Calculated properties

| compound | system | method | TS bond length of the new Ge-O bond [Å] | H-O distance at the transition state (a bond that the reaction forms, shorter of two) [Å] | H-O distance at the transition state (a bond that the reaction forms, longer of two) [Å] | transition-state O-H bond length, shorter of the two bonds broken [Å] | interatomic O-H distance at the TS for the longer of two bonds that break [Å] | saddle-point distance R(Ge···O) of the bond broken in the reaction [Å] |
|---|---|---|---|---|---|---|---|---|
| SiO2(101) (α-cristobalite, 4.9 single silanols/nm²) | reaction O-Ge(OEt)3* + H2O → O-Ge(OH)(OEt)2* + EtOH (co-reactant's ligand exchange; following O-H* + Ge(OEt)4 → O-Ge(OEt)3* + EtOH; the grafted Ge is bonded to one O of the surface), cell area 1.63 nm² | r2SCAN+rVV10 | 1.96 | 1.21 | 1.41 | 1.06 | 1.21 | 1.97 |